Computed values

Formula & Method & Remark & Result \\
\hline
AlCl* dissociation to Al* and Cl* on the Rh(111) surface & RPBE//rev-vdW-DF2 & - & forward barrier Ea,fwd, referenced to the adsorbed reactant 1.36 eV; transition-state energy relative to the gas-phase reactant -1.51 eV \\
scission of surface-bound CCHC into surface-bound CHC and a carbon adatom on Ir(211) & optB88-vdW//rev-vdW-DF2 & the same calculation in rev-vdW-DF2 missed its lab check & forward barrier Ea,fwd, referenced to the adsorbed reactant 1.19 eV \\
cyclo[CH(SiCl2)CHCHCHCH]* → cyclo[CH(SiCl)CHCHCHCH]* + Cl* on the Si-terminated (110) surface of Mo3Si & RPBE//rev-vdW-DF2 & - & forward barrier Ea,fwd, referenced to the adsorbed reactant 0.56 eV \\
the reaction cyclo[CH2CH2CHCHCH]* → CpH* + H* on Al/Ni-terminated NiAl(110) & optB88-vdW//rev-vdW-DF2 & the same calculation in rev-vdW-DF2 missed its lab check & forward barrier Ea,fwd, referenced to the adsorbed reactant 0.69 eV \\
CH3C(CH3)C(CH3)CH3(a) → CH3C(CH2)C(CH3)CH3(a) + H(a) on the (110) face of CsCl-prototype RuSi terminated by both Ru and Si & rev-vdW-DF2 & this method missed its lab check & forward barrier Ea,fwd, referenced to the adsorbed reactant 0.83 eV; transition-state energy relative to the gas-phase reactant 0.07 eV \\
surface dissociation step CH3NH* + * → CH3N* + H* on Si/Ti-terminated Ti5Si3(0001) & rev-vdW-DF2 & this method missed its lab check; the program warned about an electronic state & forward barrier Ea,fwd, referenced to the adsorbed reactant 0.36 eV \\
the reaction CH3C(O)NCH2* → CH3C(O)NCH* + H* on Cu(111) & r²SCAN+rVV10//rev-vdW-DF2 & the same calculation in rev-vdW-DF2 missed its lab check & forward barrier Ea,fwd, referenced to the adsorbed reactant 1.27 eV; transition-state energy relative to the gas-phase reactant -0.53 eV \\
loss of one N atom from adsorbed NHN to the Ru(10-15) surface, leaving NH* and N* & r²SCAN+rVV10//rev-vdW-DF2 & the same calculation in rev-vdW-DF2 missed its lab check & forward barrier Ea,fwd, referenced to the adsorbed reactant 0.33 eV \\